Calculated properties

amorphous In-Ga mixed oxide with a molar In-to-Ga ratio of 2:1, In atom (with a share of the trapped electrons; neighbours O at 2.16, 2.18, 2.25, 2.39 and 2.46 Å; nearest metal In at 2.81 Å; 3.01 Å from the defect) at interstitial H (charge -1; as a hydroxyl; nearest metals Ga at 2.4 Å, In at 2.5 Å, In at 2.6 Å, In at 2.6 Å and In at 2.9 Å)
functional: LAK on r2SCAN geometries
remark: such values missed their lab check, which had only other elements; a learned potential made the glass; it may ionize in a larger cell; metals trap two of the electrons, and in HSE06 such forms are almost never as stable as charge +1
¹¹⁵In C_Q: -223 MHz
asymmetry ηQ of the quadrupole coupling tensor: 0.68

amorphous In-Zn mixed oxide with a molar In-to-Zn ratio of 1:1, In atom (bonded to 5 O; to 6 O without the defect; 2.88 Å from the defect) at an O vacancy (charge 0; the missing O was bonded to 3 In and 1 Zn; nearest metals Zn at 1.6 Å, In at 2.0 Å, In at 2.0 Å, In at 2.9 Å and In at 3.1 Å)
functional: LAK on r2SCAN geometries
remark: such values missed their lab check, which had only other elements; a learned potential made the glass
¹¹⁵In C_Q: 140 MHz

amorphous In-Zn oxide (In:Zn = 5:1), In atom (bonded to 6 O; 2.69 Å from the defect) at an O vacancy with one H 4.1 Å away (charge +1; as H on metal; the missing O was bonded to 4 In; the metals nearest to the vacant site are In at 2.2 Å, In at 2.3 Å, In at 2.5 Å, In at 2.7 Å and Zn at 2.9 Å)
functional: r²SCAN
remark: such values missed their lab check, which had only other elements; a learned potential made the glass; the sign means little, as η is near 1
¹¹⁵In C_Q: 120 MHz
asymmetry ηQ of the quadrupole coupling tensor: 0.97

amorphous In-Zn mixed oxide with a molar In-to-Zn ratio of 2:1, In atom (bonded to 5 O; 2.55 Å from the defect) at interstitial H (charge +1; as a hydroxyl; nearest metals Zn at 2.5 Å, In at 2.6 Å, In at 2.6 Å, Zn at 2.7 Å and In at 2.8 Å)
functional: LAK on r2SCAN geometries
remark: such values missed their lab check, which had only other elements; a learned potential made the glass
¹¹⁵In C_Q: -143 MHz

amorphous In-Ga-Zn oxide (In:Ga:Zn = 10:1:1), In atom (bonded to 5 O; 3.41 Å from the defect) at interstitial H (charge -1; as a hydroxyl; nearest metals In at 2.4 Å, In at 2.7 Å, In at 2.8 Å, Ga at 2.9 Å and In at 3.4 Å)
functional: LAK on r2SCAN geometries
remark: such values missed their lab check, which had only other elements; a learned potential made the glass; the structure isn't a minimum in HSE06; it may ionize in a larger cell; metals trap two of the electrons, and in HSE06 such forms are almost never as stable as charge +1; includes a lasting rearrangement of the glass
¹¹⁵In C_Q: -198 MHz

amorphous indium gallium zinc oxide with an atomic ratio of In:Ga:Zn = 3:2:1, In atom (bonded to 6 O at 2.07 to 2.26 Å), defect-free quenched configuration #8
functional: HSE06 on r2SCAN geometries
remark: such values missed their lab check, which had only other elements; a learned potential made the glass
¹¹⁵In C_Q: 155 MHz

amorphous In2O3, In atom (bonded to 6 O; 3.48 Å from the defect) at an O vacancy holding two H (charge 0; as two H on metals; the missing O was bonded to 4 In; nearest metals In at 2.1 Å, In at 2.2 Å, In at 2.4 Å, In at 2.9 Å and In at 3.9 Å)
functional: LAK on r2SCAN geometries
remark: such values missed their lab check, which had only other elements; a learned potential made the glass
¹¹⁵In C_Q: 126 MHz

amorphous InGaZnO4 quenched at 270 K/ps, In atom (bonded to 5 O; 2.40 Å from the defect) at interstitial H (charge -1; as a hydroxyl; nearest metals In at 2.4 Å, In at 2.6 Å, Zn at 2.6 Å, Zn at 2.8 Å and Ga at 2.9 Å)
functional: LAK on r2SCAN geometries
remark: such values missed their lab check, which had only other elements; a learned potential made the glass; it may ionize in a larger cell; metals trap two of the electrons, and in HSE06 such forms are almost never as stable as charge +1; includes a lasting rearrangement of the glass
¹¹⁵In C_Q: -188 MHz

amorphous indium gallium zinc oxide with an atomic ratio of In:Ga:Zn = 2:1:3, In atom (bonded to 6 O at 2.07 to 2.34 Å), defect-free quenched configuration #7
functional: HSE06 on r2SCAN geometries
remark: such values missed their lab check, which had only other elements; a learned potential made the glass; the sign means little, as η is near 1
¹¹⁵In C_Q: 220 MHz

amorphous In-Ga mixed oxide with a molar In-to-Ga ratio of 1:2, In atom (bonded to 6 O at 2.11 to 2.47 Å), defect-free quenched configuration #5
functional: r²SCAN
remark: such values missed their lab check, which had only other elements; a learned potential made the glass
¹¹⁵In C_Q: 282 MHz
asymmetry ηQ of the quadrupole coupling tensor: 0.27

amorphous In-Ga mixed oxide with a molar In-to-Ga ratio of 3:1, In atom (bonded to 6 O; 3.10 Å from the defect) at interstitial H (charge +1; as a hydroxyl; nearest metals In at 2.4 Å, In at 2.6 Å, Ga at 2.8 Å, In at 2.8 Å and In at 3.0 Å)
functional: r²SCAN
remark: such values missed their lab check, which had only other elements; a learned potential made the glass; includes a lasting rearrangement of the glass
¹¹⁵In C_Q: -376 MHz
asymmetry ηQ of the quadrupole coupling tensor: 0.67